DFT results

Ge5S6 in C2/m was studied in r2SCAN+D4, where its shear modulus μ equals 15 GPa and its Young modulus equals 36 GPa.
α-gallium oxide hydroxide (carriers: electrons) was studied in a model fitted to full electron-phonon transport (PBEsol, on bands fitted to HSE06's), where its optimal orientation-averaged n-type S²σ from a model fitted to full e-ph matrix elements equals 4.2 μW/(cm K²).
Re3ON in P-3m1 was studied in r2SCAN, where its volumetric mass density equals 16.50 g/cm3, its signed distance to the hull of all other phases (positive above) equals 66 meV per atom, its cohesive energy (E_coh) equals 6.55 eV/atom and its DOS at the Fermi level equals 0.32 per eV per atom.
Within r2SCAN, AgHgZnInSeS3 in P1 is found to have a computed minimum direct band gap of 0.71 eV.
neodymium metaphosphate in C2221 was studied in the Bethe-Salpeter equation (on r2SCAN's bands), where its S1 exciton binding energy (BSE) equals 1.318 eV, its singlet–triplet exchange splitting of the lowest exciton equals 33.0 meV, its first bright exciton's oscillator strength in its most strongly absorbed polarisation equals 0.8 per nm³, its total oscillator strength of the lowest bright exciton equals 0.25 per nm³, its energy of the first non-dark singlet exciton relative to the lowest singlet equals 235 meV and its E(first bright exciton) − E(S1) equals 235 meV.
BeSiSb2 in I-42d was studied in r2SCAN+rVV10, where its heat of formation equals 0.0 eV/atom.
Within r2SCAN, a (100) slab of KTlRe2O8 in I-4 is found to have a surface energy of 0.3 J m⁻².
Within r2SCAN, Pd3SnO8 in Pm is found to have a heat of formation of -0.8 eV/atom.
MnHf4S8 in F-43m was studied in r2SCAN+rVV10, where its shear modulus μ equals 25 GPa and its Young modulus equals 68 GPa.
Within Meep, on r2SCAN+rVV10, PaOs3B in Pm-3m is found to have a WGP extinction ratio at 365 nm of 51.9 dB and a wire-grid transmission for the passed polarisation at 365 nm of 55 %.
ZnInNS in R3m was studied in HSE06, where its n-type Fermi surface complexity factor Nv*K* from HSE06 equals 0.9, its minimum eigenvalue of the electron effective mass tensor at the HSE06 level equals 0.12 m_e, its me* (HSE06, heaviest direction) equals 0.13 m_e, its assured HSE06 conduction-band complexity factor equals 0.9, its assured conduction-band density of states effective mass at the HSE06 level equals 0.12 m_e and its smallest HSE06 direct gap between the first and second conduction bands near the band edge (up to 5 eV) equals 4.16 eV.
Si3O6S in Cm (no spin) was studied in r2SCAN+rVV10, where its average volume per atom equals 17 Å^3/atom.
Within r2SCAN, Gd2O3 in C2/m (remark: the magnetic order is undecided) is found to have a largest site-resolved magnetic moment of 6.85 μ_B, a μ0M of 0.00 T and an energy of the lowest non-ferromagnetic order relative to the ferromagnetic state of -5 meV per magnetic atom.
A (331) slab of Pd2AgZn in I4/mmm was studied in r2SCAN, where its surface energy equals 1.4 J m⁻².
V2O5 in P6/mmm was studied in G0W0@r2SCAN, with spin-orbit coupling where it matters, at 300 K, where its conduction-band density of states mass from G₀W₀ equals 3.70 m_e.
HfTi2TaN4 in I4/mmm was studied in r2SCAN, where its shear modulus μ equals 180 GPa and its Young modulus equals 452 GPa.
Co6AlGe in P4/mmm was studied in r2SCAN, where its volumetric mass density equals 8.32 g/cm3, its signed distance to the hull of all other phases (positive above) equals 27 meV per atom, its cohesive energy (E_coh) equals 4.61 eV/atom and its DOS at the Fermi level equals 0.39 per eV per atom.
Within r2SCAN+rVV10, Be6Al4Si8C11N4 in P3m1 is found to have a Debye sound velocity of 8.40 km/s, a fastest elastic wave speed in any crystal direction of 13.04 km/s, a minimum acoustic velocity v_min over all propagation directions of 6.89 km/s, an acoustic impedance Z (polycrystal) of 37.7 MRayl and an amorphous limit of the lattice thermal conductivity at room temperature from the Cahill model of 1.77 W/mK.
Ba2ZnN2 in I4/mmm was studied in r2SCAN, where its volumetric mass density equals 5.43 g/cm3, its signed distance to the hull of all other phases (positive above) equals -51 meV per atom and its cohesive energy (E_coh) equals 3.63 eV/atom.
Within r2SCAN+rVV10, CdGe8Se2 in P-3m1 is found to have an average volume per atom of 24 Å^3/atom.
ScTiN2 in C2/m was studied in r2SCAN, where its volumetric mass density equals 4.86 g/cm3, its signed distance to the hull of all other phases (positive above) equals 14 meV per atom, its cohesive energy (E_coh) equals 6.62 eV/atom and its DOS at the Fermi level equals 0.27 per eV per atom.
Within HSEsol, Cd2ZnGaSi2As5Se in P1 is found to have a heat of formation of -0.3 eV/atom.
Within r2SCAN+D4, SbSe in P-3m1 is found to have an average volume per atom of 28 Å^3/atom.
Within r2SCAN, Ta4ReSi3 in I4/mcm is found to have a pressure coefficient of the highest zone-center phonon frequency of 3.13 cm⁻¹ per GPa, a mode Grüneisen parameter of the highest-frequency zone-center phonon of 1.59, a dω/dP of the highest Raman-active mode of 3.13 cm⁻¹ per GPa, a min. mode Gruneisen parameter at Γ (wavenumbers over 50 cm⁻¹) of 1.40, a bulk modulus from hydrostatic compression of 244 GPa and a highest zone-centre vibrational wavenumber excluding the longitudinal-optical (LO) shift of 479 cm⁻¹.
LiIrSn4 in I4/mcm was studied in r2SCAN+rVV10, where its volumetric mass density equals 9.09 g/cm3, its signed distance to the hull of all other phases (positive above) equals -34 meV per atom, its cohesive energy (E_coh) equals 4.16 eV/atom and its DOS at the Fermi level equals 0.20 per eV per atom.
Within HSE06, CuBe30BSe32 in Pmm2 is found to have a magnetization M of 0.0 Bohr magnetons per atom.
Within HSE06, SrZnSbH in R-3m is found to have a computed minimum direct band gap of 1.00 eV.
Tl3GeO6 in Cmc21 was studied in r2SCAN, where its shear modulus μ equals 29 GPa and its Young modulus equals 81 GPa.
Within PBEsol, HfZrBe4 in P6/mmm is found to have a volumetric mass density of 6.47 g/cm3, a signed distance to the hull of all other phases (positive above) of 33 meV per atom and a DOS at the Fermi level of 0.51 per eV per atom.
Within r2SCAN, MgSnO2F2 in Pmmm is found to have a bulk modulus B0 of 146 GPa.
Within r2SCAN, Y3SnSe2 in C2/c is found to have a heat of formation of -1.7 eV/atom.
Within HSE06, Co3Ga3O8 in R-3m is found to have a computed band gap of 1.2 eV.